Computed values

bare monoclinic HfO2(-111)
functional: HSE06+D3(BJ)//r²SCAN+rVV10
remark: a thin slab's edges, which may be those of its other face
valence band maximum relative to the vacuum level: -7.53 eV
conduction band minimum relative to the vacuum level: -1.91 eV

free-standing monolayer WSe2 (2H) under 2% biaxial tension
functional: rev-vdW-DF2
remark: such values missed their lab check
E$_{VBM}$ − E$_{vac}$: -5.41 eV

hydroxylated α-Al2O3(0001), with 15.3 bridging OH per nm²
functional: r²SCAN+rVV10
remark: a thin slab's edges, which may be those of its other face
E$_{VBM}$ vs. vacuum level: -5.56 eV

Si(111), with one F on each top Si atom
functional: r²SCAN+rVV10
remark: an idealized termination; a thin slab's edges, which may be those of its other face
E$_{VBM}$ vs. vacuum level: -6.68 eV
energy of the bottom of the conduction band, with the vacuum level as zero: -5.53 eV

AlN(0001), with NH2 on three in four of the top Al atoms and NH3 on the rest
functional: r²SCAN+rVV10
remark: the slab has an unscreened polarization field; a thin slab's edges, which may be those of its other face
E$_{VBM}$ vs. vacuum level: -5.17 eV

free-standing monolayer 2H-WS2
functional: r²SCAN+rVV10
remark: such values missed their lab check
E$_{VBM}$ − E$_{vac}$: -5.95 eV

free-standing monolayer GeS (puckered)
functional: r²SCAN+rVV10+SOC
remark: such values missed their lab check
E$_{VBM}$ − E$_{vac}$: -5.34 eV

free-standing monolayer phosphorene
functional: HSE06
remark: such values missed their lab check
E$_{VBM}$ − E$_{vac}$: -5.46 eV

Ge(110), with one H on each top Ge atom
functional: r²SCAN+rVV10
remark: a thin slab's edges, which may be those of its other face
E$_{VBM}$ vs. vacuum level: -4.43 eV
energy of the bottom of the conduction band, with the vacuum level as zero: -3.42 eV

free-standing monolayer SnS (puckered)
functional: dielectric-dependent range-separated hybrid r²SCAN
remark: such values missed their lab check
E$_{VBM}$ − E$_{vac}$: -5.67 eV